At the transition-state theory on HSE06-D3(BJ)//r2SCAN+rVV10 with a ωB97M-V cluster correction level, the reaction O-BCl(OH)* + H2O → O-B(OH)2* + HCl (co-reactant's ligand exchange; following O-H* + BCl3 → O-BCl2* + HCl and then O-BCl2* + H2O → O-BCl(OH)* + HCl; the grafted B is bonded to one O of the surface) on low-cristobalite SiO$_{2}$(101) carrying 4.9 single (Q³) SiOH groups per 100 Å² (simulation cell of area 1.63 nm²) (remark: r2SCAN+rVV10 missed its lab check on barriers) shows a log10 of the rate of crossing the barrier in s⁻¹ (from the gas at 1 Torr, per free site, 100 °C) of 3.6, a log10 of the rate of crossing the barrier in s⁻¹ (from the gas at 1 Torr, per free site, 200 °C) of 3.1, a log10 of the rate of crossing the barrier in s⁻¹ (from the gas at 1 Torr, per free site, 300 °C) of 2.8, a log10 of the rate of crossing the barrier in s⁻¹ (from the gas at 1 Torr, per free site, 400 °C) of 2.6, a log10 of the rate constant of crossing the barrier in s⁻¹ (from the adsorbed state, 100 °C) of 5.6 and a log10 of the rate constant of crossing the barrier in s⁻¹ (from the adsorbed state, 200 °C) of 7.0.